DFT results

When Ti₄Mn₃Ir in Pmmm is calculated with DFT-r2SCAN, the avg. Im ε_inter for λ from 800 to 2500 nm is 32.
When the Mössbauer hyperfine parameters of 193Ir in Y₂Ni₃IrAs₄ in P4̄m2 is calculated with DFT-r2SCAN, the Ir Mössbauer isomer shift with respect to iridium metal is -0.71 mm/s.
We ran DFT-r2SCAN on Pd in R3̄m and found that its mean net atomic charge of Pd from Bader analysis is 0.00 e.
We ran DFT-r2SCAN on TiTaFe2 in P4/mmm and found that its saturation magnetisation μ_0M_s is 0.23 T and its spin polarization P at the Fermi energy is 52 %.
When CaLaCu₂ in P2₁/m is calculated with DFT-r2SCAN, the intensity reflection coefficient at 450 nm is 46 %, the intensity reflection coefficient at 550 nm is 59 %, the intensity reflection coefficient at 633 nm is 62 % and the intensity reflection coefficient at 650 nm is 63 %.
We ran DFT-r2SCAN on PtAg₃ in P4/mmm and found that its V/N is 16.6 Å^3/atom.
We ran DFT-r2SCAN on BaCoCm₂S₅ in I4/mcm and found that its ΔE_hull is 20 meV per atom, its E_coh per atom is 5.16 eV per atom, its ρ_calc is 6.93 g/cm³, its total moment μ_tot is 0.00 μB per formula unit and its E_form (SOC) is -1.916 eV per atom.
When K₂(SH)(SeH) in Pm is calculated with DFT-r2SCAN, the V/N is 24.5 Å^3/atom.
When Y2Pd4Ga3Ge in P-4m2 is calculated with DFT-r2SCAN, the V/N is 18.3 Å^3/atom.
When KHCO₃ in P2₁/c is calculated with DFT-HSE06, the computed band gap E_g is 7.20 eV.
When Cu₂Ag₇ in C2/m is calculated with DFT-r2SCAN, the avg. Im ε_inter for λ from 800 to 2500 nm is 5.6.
We ran r2SCAN+rVV10 on Ra₄CaSe₅ in R3̄m and found that its ΔE_hull is 42 meV per atom, its E_coh per atom is 4.47 eV per atom, its ρ_calc is 6.10 g/cm³ and its E_form (SOC) is -2.227 eV per atom.
We ran r2SCAN+rVV10 on La₅GaBi₂ in Pbam and found that its stiffness coefficient c11 is 62.1 GPa, its stiffness coefficient c12 is 28.0 GPa, its stiffness coefficient c13 is 38.6 GPa, its stiffness coefficient c22 is 68.7 GPa, its stiffness coefficient c23 is 36.2 GPa and its stiffness coefficient c33 is 71.8 GPa.
When ScPSe2S2 in P-1 is calculated with r2SCAN+rVV10, the computed minimum direct band gap is 1.63 eV.
When MgAu2Ga3 in Immm is calculated with DFT-r2SCAN, the partial DOS of Au 5d states at E_F per eV and Au atom is 0.067, the partial DOS of Ga 4s states at E_F per eV and Ga atom is 0.066 and the partial DOS of Ga 4p states at E_F per eV and Ga atom is 0.30.
We ran DFT-HSE06 on USnS₃ in Pnma and found that its computed minimum direct band gap is 2.14 eV.
We ran DFT-HSE06 on Cs₂PtI₂Br₄ in I4/mmm and found that its computed minimum direct band gap is 1.59 eV, its computed SOC-corrected band gap is 1.24 eV and its computed E_g^dir (with SOC) is 1.59 eV.
We ran DFT-r2SCAN on FePt₃ in I4/mmm and found that its N(E_F) is 0.78 per eV per atom.
We ran DFT-r2SCAN on Y₅RuPt₂ in Pbam and found that its unscreened intraband plasma energy is 2.10 eV, its smallest principal value of unscreened ħω_p is 1.77 eV, its lowest plasmon frequency is 12.44 eV, its negative of the ratio of the real to the imaginary part of the permittivity at 633 nm is 0.01, its percentage of solar radiation absorbed by an opaque slab is 45 % and its luminous transmittance of a 10 nm thick film is 30 %.
When Sc₆SiS₄ in Cmcm is calculated with DFT-r2SCAN, the V/N is 18.6 Å^3/atom.
We ran DFT-r2SCAN on Sc6MgIn5 in Immm and found that its ε_2^inter(0.5 eV) is 17, its ε_2^inter(0.75 eV) is 20, its ε_2^inter(1 eV) is 30, its ε_2^inter(1.25 eV) is 40, its ε_2^inter(1.5 eV) is 31 and its ε_2^inter(2 eV) is 22.
When Sc₂ZnGa₈ in P4/mmm is calculated with DFT-r2SCAN, the number of electrons in occupied 3d states per Sc atom is 2.1, the band center ε_3d − E_F of occupied Sc states is -2.39 eV, the number of electrons in occupied 3d states per Zn atom is 9.9, the band center ε_3d − E_F of occupied Zn states is -8.36 eV, the number of electrons in occupied 4s states per Ga atom is 1.2 and the band center ε_4s − E_F of occupied Ga states is -6.37 eV.
When CuMg₂IrO₆ in P2₁/c is calculated with DFT-HSE06, the computed band gap E_g is 0.56 eV.
We ran DFT-HSE06 on RbNaMgO₂ in C2/c and found that its computed band gap E_g is 4.26 eV.